Simulation summary

crystal & symmetry & theory & volume per atom [Å³/atom] \\
\hline
Y2Pd12As7 & P-3 & DFT-r2SCAN & 17 \\
CsBiCuCl6 & C2 & r2SCAN+U+rVV10 & 33 \\
Mn4O(PO4)2 & P21/c & r2SCAN+U & 12 \\
La3CuO6 & Cmc21 & DFT-r2SCAN & 16 \\
monoclinic praseodymium titanate & - & DFT-r2SCAN & 13 \\
C16H17IN2O3 & P-1 & r2SCAN+rVV10 & 10 \\
RaSrCu2O4 & P4/mmm & r2SCAN+U & 15 \\
SrFe3(CO3)4 & R3 & r2SCAN+U & 11 \\
Ba4AgTi3O12 & Im-3m & DFT-r2SCAN & 13 \\
Ba3Rh2Sn3 & Cmcm & DFT-r2SCAN & 30 \\
Sr2Pd2Si & Fdd2 & DFT-r2SCAN & 24 \\
Ca2Rh2Zn & C2/c & DFT-r2SCAN & 20 \\
RbKRhCl6 & P312 & r2SCAN+rVV10 & 32 \\
LiLa2CuO2S2 & P-4m2 & DFT-r2SCAN & 17 \\
La2CuRhO6 & P21/m & r2SCAN+U & 12 \\
CaMgGa4 & P-6m2 & DFT-r2SCAN & 20 \\
SrPd2SnAs & P4/nmm & DFT-r2SCAN & 22 \\
CsSrCu2Cl6 & P-1 & r2SCAN+U+rVV10 & 27 \\
K2MgPd2O6 & C2/m & DFT-r2SCAN & 13 \\
Ba6Pd2I3Br & C2/m & r2SCAN+rVV10 & 40 \\
LiYbBi & Pnma & r2SCAN+rVV10 & 25 \\
La3Mg7Sn4 & C2/m & DFT-r2SCAN & 26 \\
Fr2NbBr4Cl2 & I4/mmm & r2SCAN+rVV10 & 34 \\
La8RhIr5 & I-4 & DFT-r2SCAN & 26 \\